Calculated properties

Q: What does transition-state theory with Eckart tunneling on PW6B95-D3(BJ)//ωB97X-D3(BJ) give for the gas-phase oxidative-addition pathway from Ru(CH2CHCHCH2)(CO)2 + HCl to RuH(CH2CHCHCH2)Cl(CO)2 (remark: the same calculation in ωB97M-V missed its lab check on rates; part of the path wasn't followed, so the barrier may be higher; overstated, as the saddle lies below the reactants; may be far slower at low pressure)?
A: The decadic logarithm of the reaction rate constant in cm³ per molecule per second at 100 °C in the high-pressure limit is -11.9, the decadic logarithm of the reaction rate constant in cm³ per molecule per second at 200 °C in the high-pressure limit is -12.2, the decadic logarithm of the reaction rate constant in cm³ per molecule per second at 300 °C in the high-pressure limit is -12.4 and the decadic logarithm of the reaction rate constant in cm³ per molecule per second at 400 °C in the high-pressure limit is -12.5.

Task: estimate the transition-state theory with Eckart tunneling on PW6B95-D3(BJ)//ωB97X-D3(BJ) result for the gas-phase reaction Ru(cyclo[CHCHCHCHN])(EtCp) + Si(OH)4 → Ru(cyclo[CHCHCHCHN])(OSi(OH)3) + EtCpH (second reactant: a molecular model of a silanol, in a model with no Si-H; surface modeled: silica; EtCpH: 1-ethylcyclopentadiene) (remark: not checked against measurements).
Answer: decadic logarithm of the reaction rate constant in cm³ per molecule per second at 100 °C in the high-pressure limit -41.6, decadic logarithm of the reaction rate constant in cm³ per molecule per second at 200 °C in the high-pressure limit -35.9, decadic logarithm of the reaction rate constant in cm³ per molecule per second at 300 °C in the high-pressure limit -32.4 and decadic logarithm of the reaction rate constant in cm³ per molecule per second at 400 °C in the high-pressure limit -29.9

Task: estimate the transition-state theory with Eckart tunneling on ωB97M-V//ωB97X-D3(BJ) result for the abstraction ZnCl2(g) + SiH3(g) → ZnCl(g) + SiH3Cl(g).
Answer: decadic logarithm of the reaction rate constant in cm³ per molecule per second at 100 °C in the high-pressure limit -13.6, decadic logarithm of the reaction rate constant in cm³ per molecule per second at 200 °C in the high-pressure limit -13.3, decadic logarithm of the reaction rate constant in cm³ per molecule per second at 300 °C in the high-pressure limit -13.1 and decadic logarithm of the reaction rate constant in cm³ per molecule per second at 400 °C in the high-pressure limit -12.9

Task: estimate the transition-state theory with Eckart tunneling on r2SCAN-D4//ωB97X-D3(BJ) result for the gas-phase reaction WF6 + SiH(OSiH3)3 → W(Si(OSiH3)3)F5 + HF (second reactant: a molecular model of a hydride; surface modeled: silica) (remark: not checked against measurements).
Answer: decadic logarithm of the reaction rate constant in cm³ per molecule per second at 100 °C in the high-pressure limit -42.8, decadic logarithm of the reaction rate constant in cm³ per molecule per second at 200 °C in the high-pressure limit -36.9, decadic logarithm of the reaction rate constant in cm³ per molecule per second at 300 °C in the high-pressure limit -33.0 and decadic logarithm of the reaction rate constant in cm³ per molecule per second at 400 °C in the high-pressure limit -30.2

Q: What does transition-state theory with Eckart tunneling on PW6B95-D3(BJ)//ωB97X-D3(BJ) give for the gas-phase reaction C6H5NH2 + Si(OCH3)(OSiH3)3 → CH3OH + Si(OSiH3)3(NHC6H5) (second reactant: a molecular model of a methoxy group; surface modeled: silica) (remark: not checked against measurements)?
A: The decadic logarithm of the reaction rate constant in cm³ per molecule per second at 100 °C in the high-pressure limit is -36.0, the decadic logarithm of the reaction rate constant in cm³ per molecule per second at 200 °C in the high-pressure limit is -32.2, the decadic logarithm of the reaction rate constant in cm³ per molecule per second at 300 °C in the high-pressure limit is -29.7 and the decadic logarithm of the reaction rate constant in cm³ per molecule per second at 400 °C in the high-pressure limit is -27.9.

Q: What does transition-state theory with Eckart tunneling on PW6B95-D3(BJ)//ωB97X-D3(BJ) give for the gas-phase formation of Ti(C2H5)Br3 and Zn(C2H5)Br from TiBr4 and Zn(C2H5)2 via ligand exchange (remark: not checked against measurements; part of the path wasn't followed, so the barrier may be higher; overstated, as the saddle lies below the reactants)?
A: The decadic logarithm of the reaction rate constant in cm³ per molecule per second at 100 °C in the high-pressure limit is -14.2, the decadic logarithm of the reaction rate constant in cm³ per molecule per second at 200 °C in the high-pressure limit is -14.5, the decadic logarithm of the reaction rate constant in cm³ per molecule per second at 300 °C in the high-pressure limit is -14.6 and the decadic logarithm of the reaction rate constant in cm³ per molecule per second at 400 °C in the high-pressure limit is -14.6.

Q: What does transition-state theory with Eckart tunneling on r2SCAN-D4//ωB97X-D3(BJ) give for the homogeneous gas-phase protolytic reaction between WCl6 and N2H4 producing W(NH2NH)Cl5 and HCl (remark: the same calculation in ωB97M-V missed its lab check on rates)?
A: The decadic logarithm of the reaction rate constant in cm³ per molecule per second at 100 °C in the high-pressure limit is -19.1, the decadic logarithm of the reaction rate constant in cm³ per molecule per second at 200 °C in the high-pressure limit is -18.0, the decadic logarithm of the reaction rate constant in cm³ per molecule per second at 300 °C in the high-pressure limit is -17.2 and the decadic logarithm of the reaction rate constant in cm³ per molecule per second at 400 °C in the high-pressure limit is -16.6.

Task: estimate the transition-state theory with Eckart tunneling on CCSD(T)//ωB97X-D3(BJ) result for the homogeneous gas-phase protolytic reaction between Nb(CH3)3Cl2 and HCl producing Nb(CH3)2Cl3 and CH4 (remark: the same calculation in ωB97M-V missed its lab check on rates; its basis overbinds saddles with such heavy atoms, so the barrier is probably too low).
Answer: decadic logarithm of the reaction rate constant in cm³ per molecule per second at 100 °C in the high-pressure limit -19.1, decadic logarithm of the reaction rate constant in cm³ per molecule per second at 200 °C in the high-pressure limit -17.9, decadic logarithm of the reaction rate constant in cm³ per molecule per second at 300 °C in the high-pressure limit -17.0 and decadic logarithm of the reaction rate constant in cm³ per molecule per second at 400 °C in the high-pressure limit -16.4

Q: What does transition-state theory with Eckart tunneling on PW6B95-D3(BJ)//ωB97X-D3(BJ) give for the gas-phase reaction Mo(cyclo[CH2CHCHCHCHCHCH])(CO)2 + Si(OH)(NH2)3 → MoH(cyclo[CH2CHCHCHCHCHCH])(OSi(NH2)3)(CO)2 (second reactant: a molecular model of a silanol on nitride; surface modeled: silicon nitride) (remark: not checked against measurements)?
A: The decadic logarithm of the reaction rate constant in cm³ per molecule per second at 100 °C in the high-pressure limit is -17.7, the decadic logarithm of the reaction rate constant in cm³ per molecule per second at 200 °C in the high-pressure limit is -17.5, the decadic logarithm of the reaction rate constant in cm³ per molecule per second at 300 °C in the high-pressure limit is -17.3 and the decadic logarithm of the reaction rate constant in cm³ per molecule per second at 400 °C in the high-pressure limit is -17.2.

Task: estimate the transition-state theory with Eckart tunneling on PW6B95-D3(BJ)//ωB97X-D3(BJ) result for the gas-phase reaction Ru(C2H5)Cp(CO)2 + SiH(OSiH3)3 → Ru(Si(OSiH3)3)Cp(CO)2 + C2H6 (second reactant: a molecular model of a hydride; surface modeled: silica) (remark: not checked against measurements; part of the path wasn't followed, so the barrier may be higher; a far lower saddle may exist).
Answer: decadic logarithm of the reaction rate constant in cm³ per molecule per second at 100 °C in the high-pressure limit -32.3, decadic logarithm of the reaction rate constant in cm³ per molecule per second at 200 °C in the high-pressure limit -28.8, decadic logarithm of the reaction rate constant in cm³ per molecule per second at 300 °C in the high-pressure limit -26.5 and decadic logarithm of the reaction rate constant in cm³ per molecule per second at 400 °C in the high-pressure limit -24.8

Task: estimate the transition-state theory with Eckart tunneling on CCSD(T)//ωB97X-D3(BJ) result for the gas-phase insertion reaction of SiH2 with VOCl3 giving VO(SiH2Cl)Cl2 (remark: the same calculation in ωB97M-V missed its lab check on rates; overstated, as the saddle lies below the reactants; may be far slower at low pressure; its basis overbinds saddles with such heavy atoms, so the barrier is probably too low).
Answer: decadic logarithm of the reaction rate constant in cm³ per molecule per second at 100 °C in the high-pressure limit -11.0, decadic logarithm of the reaction rate constant in cm³ per molecule per second at 200 °C in the high-pressure limit -11.5, decadic logarithm of the reaction rate constant in cm³ per molecule per second at 300 °C in the high-pressure limit -11.8 and decadic logarithm of the reaction rate constant in cm³ per molecule per second at 400 °C in the high-pressure limit -11.9

Task: estimate the transition-state theory with Eckart tunneling on r2SCAN-D4//ωB97X-D3(BJ) result for the gas-phase protolysis RhCp(CO)2 + N2H4 → Rh(NH2NH)(CO)2 + CpH (remark: the same calculation in ωB97M-V missed its lab check on rates).
Answer: decadic logarithm of the reaction rate constant in cm³ per molecule per second at 100 °C in the high-pressure limit -28.4, decadic logarithm of the reaction rate constant in cm³ per molecule per second at 200 °C in the high-pressure limit -25.5, decadic logarithm of the reaction rate constant in cm³ per molecule per second at 300 °C in the high-pressure limit -23.6 and decadic logarithm of the reaction rate constant in cm³ per molecule per second at 400 °C in the high-pressure limit -22.2

Q: What does transition-state theory with Eckart tunneling on ωB97M-V//ωB97X-D3(BJ) give for the homogeneous gas-phase protolytic reaction between NbCl5 and HI producing NbCl4I and HCl (remark: this method missed its lab check on rates)?
A: The decadic logarithm of the reaction rate constant in cm³ per molecule per second at 100 °C in the high-pressure limit is -18.1, the decadic logarithm of the reaction rate constant in cm³ per molecule per second at 200 °C in the high-pressure limit is -17.0, the decadic logarithm of the reaction rate constant in cm³ per molecule per second at 300 °C in the high-pressure limit is -16.3 and the decadic logarithm of the reaction rate constant in cm³ per molecule per second at 400 °C in the high-pressure limit is -15.7.

Task: estimate the transition-state theory with Eckart tunneling on PW6B95-D3(BJ)//ωB97X-D3(BJ) result for the gas-phase reaction Ru(dmbd)(CO)2 + Si(NH2)(OSiH3)3 → RuH(NHSi(OSiH3)3)(dmbd)(CO)2 (second reactant: a molecular model of an amino group on oxide; surface modeled: silicon oxynitride; dmbd: 2,3-dimethylbutadiene) (remark: not checked against measurements).
Answer: decadic logarithm of the reaction rate constant in cm³ per molecule per second at 100 °C in the high-pressure limit -26.7, decadic logarithm of the reaction rate constant in cm³ per molecule per second at 200 °C in the high-pressure limit -24.9, decadic logarithm of the reaction rate constant in cm³ per molecule per second at 300 °C in the high-pressure limit -23.7 and decadic logarithm of the reaction rate constant in cm³ per molecule per second at 400 °C in the high-pressure limit -22.8

Q: What does transition-state theory with Eckart tunneling on ωB97M-V//ωB97X-D3(BJ) (ωB97X-V for some structures) give for the gas-phase reaction MoO2Br2 + SiH(NH2)3 → MoH(O)2Br + SiBr(NH2)3 (second reactant: a molecular model of a hydride on nitride; surface modeled: silicon nitride) (remark: not checked against measurements; another of the model's groups binds in the highest saddle, which may lie too low)?
A: The decadic logarithm of the reaction rate constant in cm³ per molecule per second at 100 °C in the high-pressure limit is -19.7, the decadic logarithm of the reaction rate constant in cm³ per molecule per second at 200 °C in the high-pressure limit is -19.0, the decadic logarithm of the reaction rate constant in cm³ per molecule per second at 300 °C in the high-pressure limit is -18.6 and the decadic logarithm of the reaction rate constant in cm³ per molecule per second at 400 °C in the high-pressure limit is -18.2.

Task: estimate the transition-state theory with Eckart tunneling on ωB97M-V//ωB97X-D3(BJ) result for the gas-phase protolysis Rh(Me-amd)(CO)2 + CH3OH → Rh(CH3O)(CO)2 + HMe-amd (HMe-amd: N,N'-dimethylacetamidine, Me-amd: N,N'-dimethylacetamidinate) (remark: this method missed its lab check on rates; in ωB97M-V at 300 °C it's limited by the products' separation, so only an upper bound).
Answer: decadic logarithm of the reaction rate constant in cm³ per molecule per second at 100 °C in the high-pressure limit -25.2, decadic logarithm of the reaction rate constant in cm³ per molecule per second at 200 °C in the high-pressure limit -21.4, decadic logarithm of the reaction rate constant in cm³ per molecule per second at 300 °C in the high-pressure limit -18.9 and decadic logarithm of the reaction rate constant in cm³ per molecule per second at 400 °C in the high-pressure limit -17.2